First-principles data

Sr2MnBiO6 in C2/m | MACE-MPA-0 (machine-learned potential) | Hill-averaged shear modulus GH 42.27 GPa | VRH-averaged elastic modulus E 112.6 GPa | maximum zone-centre vibrational frequency of the computational cell 443.5 cm⁻¹ | ν (Hill average) 0.332 | longitudinal acoustic velocity (polycrystalline average) 5.106 km s⁻¹ | transverse elastic wave velocity in the polycrystal 2.559 km s⁻¹
Fe2Ni3 in C2/m | MACE-MPA-0 (machine-learned potential) | Hill-averaged shear modulus GH 83.36 GPa | VRH-averaged elastic modulus E 217.7 GPa | ν (Hill average) 0.306 | longitudinal acoustic velocity (polycrystalline average) 5.958 km s⁻¹ | transverse elastic wave velocity in the polycrystal 3.151 km s⁻¹ | Debye characteristic temperature from elastic data 466.2 K
Cd2Hg4Zn6Te5Se7 in C2 | Stillinger-Weber (force field) | Hill-averaged shear modulus GH 24.18 GPa | VRH-averaged elastic modulus E 63.70 GPa | maximum zone-centre vibrational frequency of the computational cell 308.9 cm⁻¹ | mixing enthalpy with respect to Pmm2 CdHg2Zn3Se6 and Pmm2 CdHg2Zn3Te6 11.34 meV per atom | ν (Hill average) 0.317 | longitudinal acoustic velocity (polycrystalline average) 3.712 km s⁻¹
Ru2RhNi2Al5 in P4mm | PET-OMat-S (machine-learned potential) | Hill-averaged shear modulus GH 94.16 GPa | VRH-averaged elastic modulus E 239.8 GPa | elastic stiffness coefficient c11 265.6 GPa | elastic stiffness coefficient c12 132.3 GPa | elastic stiffness coefficient c13 124.8 GPa | elastic stiffness coefficient c33 293.1 GPa
MgTl2Cl4 in C2/m | PET-MAD-S 1.6 (machine-learned potential) | Hill-averaged shear modulus GH 11.15 GPa | VRH-averaged elastic modulus E 27.88 GPa | ν (Hill average) 0.250 | longitudinal acoustic velocity (polycrystalline average) 2.559 km s⁻¹ | transverse elastic wave velocity in the polycrystal 1.477 km s⁻¹ | Debye characteristic temperature from elastic data 163.4 K
Rb3NbSe2Te2 in Fmm2 | hybrid DFT (HSE06) | Hill-averaged shear modulus GH 4.88 GPa | VRH-averaged elastic modulus E 12.91 GPa | ν (Hill average) 0.323 | longitudinal acoustic velocity (polycrystalline average) 2.205 km s⁻¹ | transverse elastic wave velocity in the polycrystal 1.127 km s⁻¹ | Debye characteristic temperature from elastic data 108.8 K
Pt12Ni3Cu in P4/mmm | EAM (force field) | Hill-averaged shear modulus GH 74.46 GPa | VRH-averaged elastic modulus E 204.2 GPa | elastic stiffness coefficient c11 332.1 GPa | elastic stiffness coefficient c12 231.0 GPa | elastic stiffness coefficient c13 230.9 GPa | elastic stiffness coefficient c33 331.8 GPa
Al2SbP in P-4m2 | DFT-PBEsol | Hill-averaged shear modulus GH 35.61 GPa | VRH-averaged elastic modulus E 90.80 GPa | mixing enthalpy with respect to F-43m AlP and F-43m AlSb 70.30 meV per atom | ν (Hill average) 0.275 | longitudinal acoustic velocity (polycrystalline average) 5.731 km s⁻¹ | transverse elastic wave velocity in the polycrystal 3.192 km s⁻¹
SrLaTeSe in R3m | PET-OMat-S (machine-learned potential) | Hill-averaged shear modulus GH 25.78 GPa | VRH-averaged elastic modulus E 65.33 GPa | elastic stiffness coefficient c11 79.95 GPa | elastic stiffness coefficient c12 23.67 GPa | elastic stiffness coefficient c13 36.37 GPa | elastic stiffness coefficient c33 68.06 GPa
Hf4Pt4AlInSb2 in I-4 | PET-OMat-S (machine-learned potential) | Hill-averaged shear modulus GH 62.84 GPa | VRH-averaged elastic modulus E 163.8 GPa | maximum zone-centre vibrational frequency of the computational cell 288.4 cm⁻¹ | mixing enthalpy with respect to I-42d Hf2Pt2InSb and I-42d Hf2Pt2AlSb -0.608 meV per atom | ν (Hill average) 0.303 | longitudinal acoustic velocity (polycrystalline average) 4.252 km s⁻¹
Ir2BiSbSe2 in P21 | PET-MAD-S 1.6 (machine-learned potential) | Hill-averaged shear modulus GH 74.29 GPa | VRH-averaged elastic modulus E 184.9 GPa | maximum zone-centre vibrational frequency of the computational cell 222.1 cm⁻¹ | mixing enthalpy with respect to P213 IrBiSe and P213 IrSbSe 1.774 meV per atom | ν (Hill average) 0.244 | longitudinal acoustic velocity (polycrystalline average) 4.353 km s⁻¹
Co4Ni3 in P63/m | PET-OMat-S (machine-learned potential) | Hill-averaged shear modulus GH 93.89 GPa | VRH-averaged elastic modulus E 238.8 GPa | elastic stiffness coefficient c11 311.6 GPa | elastic stiffness coefficient c12 119.2 GPa | elastic stiffness coefficient c13 88.68 GPa | elastic stiffness coefficient c33 352.2 GPa
Fe2Pd6Au in Fmmm | EAM (force field) | Hill-averaged shear modulus GH 51.80 GPa | VRH-averaged elastic modulus E 142.3 GPa | ν (Hill average) 0.374 | longitudinal acoustic velocity (polycrystalline average) 4.586 km s⁻¹ | transverse elastic wave velocity in the polycrystal 2.059 km s⁻¹ | Debye characteristic temperature from elastic data 284.9 K
cubic antiperovskite Ca3GeO in Pm-3m | MACE-MPA-0+D3(BJ) (machine-learned potential) | Hill-averaged shear modulus GH 48.01 GPa | VRH-averaged elastic modulus E 113.8 GPa | elastic stiffness coefficient c11 118.6 GPa | elastic stiffness coefficient c12 30.96 GPa | elastic stiffness coefficient c44 51.02 GPa | ν (Hill average) 0.185
WRh3 in Pm-3m | PET-OMAD-S (machine-learned potential) | Hill-averaged shear modulus GH 164.2 GPa | VRH-averaged elastic modulus E 415.5 GPa | elastic stiffness coefficient c11 464.0 GPa | elastic stiffness coefficient c12 210.0 GPa | elastic stiffness coefficient c44 195.1 GPa | ν (Hill average) 0.265
Mo3MnGa2C2 in P3m1 | PET-OMat-S (machine-learned potential) | Hill-averaged shear modulus GH 88.90 GPa | VRH-averaged elastic modulus E 225.6 GPa | elastic stiffness coefficient c11 262.2 GPa | elastic stiffness coefficient c12 93.18 GPa | elastic stiffness coefficient c13 125.8 GPa | elastic stiffness coefficient c33 251.8 GPa
LaAu2Zn2 in I4/mmm | PET-MAD-S 1.6 (machine-learned potential) | Hill-averaged shear modulus GH 14.40 GPa | VRH-averaged elastic modulus E 41.00 GPa | elastic stiffness coefficient c11 95.49 GPa | elastic stiffness coefficient c12 88.69 GPa | elastic stiffness coefficient c13 81.37 GPa | elastic stiffness coefficient c33 116.2 GPa
Mn2Al3Si2 in Cm | SevenNet-0 (machine-learned potential) | Hill-averaged shear modulus GH 55.34 GPa | VRH-averaged elastic modulus E 146.9 GPa | ν (Hill average) 0.328 | longitudinal acoustic velocity (polycrystalline average) 6.943 km s⁻¹ | transverse elastic wave velocity in the polycrystal 3.516 km s⁻¹ | Debye characteristic temperature from elastic data 497.9 K
Zr2AgAl in I4/mmm | EAM (force field) | Hill-averaged shear modulus GH 21.21 GPa | VRH-averaged elastic modulus E 59.43 GPa | elastic stiffness coefficient c11 116.9 GPa | elastic stiffness coefficient c12 105.1 GPa | elastic stiffness coefficient c13 90.67 GPa | elastic stiffness coefficient c33 103.8 GPa
VMnAl2 in F-43m | DFT-PBEsol | Hill-averaged shear modulus GH 62.95 GPa | VRH-averaged elastic modulus E 169.0 GPa | elastic stiffness coefficient c11 226.5 GPa | elastic stiffness coefficient c12 154.4 GPa | elastic stiffness coefficient c44 91.44 GPa
VIr8Ni2 in C2/m | PET-OMat-S (machine-learned potential) | Hill-averaged shear modulus GH 159.5 GPa | VRH-averaged elastic modulus E 406.6 GPa | ν (Hill average) 0.275 | longitudinal acoustic velocity (polycrystalline average) 5.242 km s⁻¹ | transverse elastic wave velocity in the polycrystal 2.921 km s⁻¹ | Debye characteristic temperature from elastic data 403.9 K
RuCd6 in Fm-3m | PET-OMat-S (machine-learned potential) | Hill-averaged shear modulus GH 31.46 GPa | VRH-averaged elastic modulus E 82.90 GPa | elastic stiffness coefficient c11 101.8 GPa | elastic stiffness coefficient c12 62.74 GPa | elastic stiffness coefficient c44 43.31 GPa | maximum zone-centre vibrational frequency of the computational cell 183.1 cm⁻¹
In5Ga2AsSb6 in Cm | PET-OMat-S (machine-learned potential) | Hill-averaged shear modulus GH 21.12 GPa | VRH-averaged elastic modulus E 53.66 GPa | ν (Hill average) 0.270 | empirically predicted hardness HV 3.189 GPa
La4SiGeBr4 in P2/m | MACE-MPA-0+D3(BJ) (machine-learned potential) | Hill-averaged shear modulus GH 9.66 GPa | VRH-averaged elastic modulus E 25.19 GPa | maximum zone-centre vibrational frequency of the computational cell 254.2 cm⁻¹ | mixing enthalpy with respect to R-3m La2SiBr2 and R-3m La2GeBr2 -0.243 meV per atom | ν (Hill average) 0.304